Simulation summary

Sn_Ga near the a-HfO2/a-InGa3Zn2O8 interface, 6.3 Å into the amorphous InGa3Zn2O8 from interface 1, at a site bonded to 5 O, Fermi level at the VBM of amorphous InGa3Zn2O8, against grey Sn and α-Ga by r²SCAN (remark: one site in one model; not checked against measurements) => formation energy (charge +1) -0.60 eV
N_O near the a-HfO2/a-In3GaZn2O8 interface, 0.5 Å into the amorphous HfO2 from interface 1, at a site bonded to 2 Hf + 1 In + 1 Zn, Fermi level at the VBM of amorphous In3GaZn2O8, against N2 molecules and O2 molecules by HISS (remark: one site in one model; not converged with the cell's size; not checked against measurements) => formation energy (charge +2) 1.38 eV
Mo(HBr)NBr3 adsorbate on the mixed molybdenum/nitrogen termination of beta-Mo2N(001) by optB88-vdW//rev-vdW-DF2 (remark: the same calculation in rev-vdW-DF2 missed its lab check; some starts fell apart, so it may be short-lived) => formation energy (against Mo(s), HBr(g), NH3(g) and H2(g)) -6.13 eV
atomic Rh adsorbed on Al/Rh-terminated RhAl(110) precovered with 3.0 Cl per nm², supercell area of 1.01 nm² by r2SCAN+rVV10//rev-vdW-DF2 (remark: the same calculation in rev-vdW-DF2 missed its lab check on clean surfaces) => formation energy (against Rh(s)) 1.11 eV, change in adsorption energy from the clean surface (positive if weaker) 0.03 eV